free pair of neutral aluminum and arsenic atoms, lowest electronic state identified by scalar-relativistic r2SCAN -> HOMO energy at 1.8 Å -5.67 eV, HOMO energy at 2 Å -5.44 eV, HOMO energy at 2.2 Å -5.10 eV
amorphous phase of In-Ga-Zn-O with 1:1:2 cation stoichiometry, O atom (bonded to 2 In and 2 Zn at 1.94 to 2.07 Å), pristine structure from quench run 4 by DFT (r2SCAN) (remark: such values missed their lab check; a learned potential made the glass) -> nuclear quadrupole coupling constant C_Q of ¹⁷O -1.50 MHz, EFG asymmetry parameter η 0.73
electron-induced dipolar dissociation (DD) of an isolated Cu(C2H4) molecule into [C2H4]⁺ and Cu⁻ by PBE0-D3(BJ)//ωB97X-D3(BJ) (remark: not checked against measurements) -> thermodynamic threshold (T = 0 K) 9.36 eV
reaction RhH(PF3)4(g) + 23/2 CH3CH(CH3)OH(g) → Rh(s) + 23/2 CH3C(CH3)O(g) + 4 PH3(g) + 12 HF(g) by r2SCAN+rVV10//rev-vdW-DF2 (remark: this method missed its lab check, putting depositions too far uphill) -> reaction energy (electronic) 18.22 eV, ΔG at 200 °C with each gas at 1 bar 4.58 eV, ΔG at 300 °C with each gas at 1 bar 2.17 eV, ΔG at 400 °C with each gas at 1 bar -0.25 eV
fcc Cu(111) / AlAu2-terminated P21/m AuAl(101) junction, lower crystal first, 11:2 ratio of surface cells, max. strain 2.1%, 7° between close-packed directions of adjacent crystals by DFT (r2SCAN) (remark: an idealized interface) -> interlayer distance, lower Cu to upper AuAl 2.25 Å, shortest Cu–Al bond across the interface of lower Cu and upper AuAl 2.43 Å, shortest Cu–Au bond across the interface of lower Cu and upper AuAl 2.55 Å
amorphous In-Ga-Zn oxide (In:Ga:Zn = 4:2:3), Zn atom (bonded to 4 O; 2.69 Å from the defect) at interstitial H (charge +1; as a hydroxyl; nearest metals Ga at 2.4 Å, Zn at 2.5 Å, In at 2.5 Å, Zn at 2.7 Å and In at 2.7 Å) by DFT (r2SCAN) (remark: not checked against measurements; a learned potential made the glass; without the cell's charged background, about 0.2 eV higher per unit of positive charge; with the core hole its sign may differ) -> initial-state Zn 1s binding energy relative to the average for zinc in the defect-free film 0.24 eV, initial-state chemical shift of the Zn 1s XPS binding energy from the same atom's defect-free value 0.03 eV
CH3CH2C(O)CCCHCHC on Mo(321) by RPBE//rev-vdW-DF2 (remark: the same calculation in rev-vdW-DF2 missed its lab check) -> energy of formation from CH4(g), H2O(g) and H2(g) 8.15 eV
Ce-substituted Pca2₁ ZrO2, 18.8% of cation sites, unstressed, one Zr26Ce6O64 special quasi-random structure, single-domain, long axis labelled 1, positive 3 along the polarization relative to the fluorite parent phase by hybrid DFT (HSE06) (remark: not checked against measurements) -> elastic modulus C44 78 GPa, elastic modulus C55 63 GPa, elastic modulus C66 96 GPa
polar orthorhombic (Pca21) ZrO2 with Mn on 9.38% of the cation sites and compensating vacancies on 4.69% of the O sites, stress-free, one quasi-random Zr29Mn3O61 cell by DFT-PBEsol (remark: not checked against measurements; a more distorted form of the stress-free polar phase is lower) -> a-axis lattice parameter 5.209 Å, b-axis lattice constant 5.071 Å, unit-cell parameter c 5.080 Å
cleavage of the Nb–O bond by H3PO4 in water for the NbO(OH)2-ONbO(OH)2 cluster model of Nb2O5, explicit solvation by 3 further H2O, 1 mol dm⁻³ etchant, mechanism in which the metal first coordinates the new ligand by r2SCAN-D4/SMD//B3LYP-D4 (remark: this method missed its lab check; includes the metal's uptake of water; the metal may hold too few waters; forms with a further bridge, which can be much lower, were left out) -> ΔGRC relative to isolated reactants (T = 25 °C) -4.3 kJ/mol, activation free energy from the separated reactants to the first transition state (Nb–O bond formation) at 25 °C 0.3 kJ/mol, G(first intermediate) − G(separated reactants) at 25 °C (intermediate with the bond intact and a new non-water group on the metal) -16.2 kJ/mol, second-intermediate free energy referenced to the free reactants (bond not yet broken, entering group other than water bonded to the metal, 25 °C) -52.4 kJ/mol, Gibbs free energy of TS3 (2 H transfers) relative to the separated reactants at 25 °C -34.6 kJ/mol, IM3 free energy (ΔG) measured from the separate reactants at 25 °C with a new group other than water attached to the metal before bond cleavage -28.1 kJ/mol
the gas-phase dissociative ionization e⁻ + SiMe2(SiMe3) → SiMe2 + SiMe3⁺ + 2 e⁻ by B2GP-PLYP-D3(BJ)//ωB97X-D3(BJ) (remark: not checked against measurements) -> thermodynamic threshold (T = 0 K) 8.58 eV
bare Cu(111) surface relative to amorphous SiO2 with 4.1 OH nm⁻², initial uptake of methoxo(methyl)bis(methylcyclopentadienyl)hafnium after the inhibitor butanethiol (100 Pa; a full layer wherever it stays), partial pressure of the precursor: 10 Pa by transition-state theory on optB88-vdW//r2SCAN+rVV10 (no better than guessing on published processes) (remark: r2SCAN+rVV10 missed its lab check on sticking probabilities; first steps on ideal surfaces, not a film's selectivity; one patch of a glass that a learned potential made; the limits are for a further step that takes 1 s or no time; the reference surface relaxed to a lower form; the slab has a lower form; this approach missed its lab check on selectivity; uptake on Cu(111) is rough) -> lower bound on log10 of the ratio of uptake rates, Cu(111) to SiO2, at 150 °C -39.1, lower bound on log10 of the ratio of uptake rates, Cu(111) to SiO2, at 250 °C -35.3, upper limit of log10(R_Cu(111)/R_SiO2) for uptake at 150 °C -23.3, upper limit of log10(R_Cu(111)/R_SiO2) for uptake at 250 °C -20.3
gas-phase ion-pair formation e⁻ + BCl(OiPr) → BCl⁻ + OiPr⁺ (rearranged) + e⁻ by PBE0-D3(BJ)//ωB97X-D3(BJ) (remark: not checked against measurements) -> thermodynamic threshold (T = 0 K) 9.91 eV
amorphous phase of In-Ga-Zn-O with 4:1:1 cation stoichiometry, O atom (bonded to 2 In and 2 Zn; 3.71 Å from the defect) at interstitial H (charge -1; as a hydroxyl; nearest metals In at 2.3 Å, Zn at 2.4 Å, In at 2.5 Å, Zn at 2.5 Å and In at 2.7 Å) by HSE06 on r2SCAN geometries (remark: such values missed their lab check; a learned potential made the glass; it may ionize in a larger cell; metals trap two of the electrons, and in HSE06 such forms are almost never as stable as charge +1; the sign means little, as η is near 1) -> nuclear quadrupole coupling constant C_Q of ¹⁷O -1.73 MHz
Li3Tl (Fm-3m), structure optimized with r2SCAN by r2SCAN + Boltzmann transport with a constant mean free path (remark: this method missed its lab check) -> ordinary Hall coefficient R0 in the weak-field limit at 295 K (negative for electron-like carriers) 0.621 ×10⁻¹⁰ m³/C
amorphous Si3N4 with areal densities of 4.3 × 10¹⁴ NH2/cm² and 4.3 × 10¹⁴ NH/cm², C atom (in C6H18HfN3; bonded to 3 H and N; one of 6 alike) of the adsorbed product of the step N-H* + Hf(NMe2)4 → N-Hf(NMe2)3* + HNMe2, surface coverage 0.86 nm⁻² by r2SCAN ΔSCF on r2SCAN+rVV10 geometries (remark: not checked against measurements; one small patch, and a learned potential made the glass; the surface is metastable, as it has a lower form; the product may have lower forms) -> C 1s ΔBE (ref.: C bound to 3 H and 1 N in gaseous Hf[N(CH3)2]4) -1.07 eV, initial-state contribution to the C 1s core-level shift relative to C bonded to 3 H and N in gas-phase Hf(NMe2)4 -0.23 eV, final-state (FS) term of the C 1s CLS vs. C coordinated by 3 H and N in a free TDMAH molecule -0.84 eV